Simulation summary

Q: What does HSE give for a pair made of a P dopant on a Si site and a P dopant on a Si site in zircon-type HfSiO<sub>4</sub> (charge -1, spin 1/2, about C1 symmetry, nucleus: O with 1 P at 1.58 Å and 2 Hf at 2.17 to 2.35 Å, 3.15 Å from the atom with the most spin) (remark: this charge is never the stable one)?
A: The p-orbital spin population in the atom's PAW sphere is 0.012 electrons.

Q: What does HSE give for a W dopant on a Hf site in o-HfO<sub>2</sub> (#29) (charge -3, spin 1/2, about C1 symmetry, nucleus: O with 3 Hf at 2.03 to 2.15 Å, 3.11 Å from the atom with the most spin) (remark: the electron may be partly the host's own)?
A: The p-orbital spin population in the atom's PAW sphere is 0.015 electrons.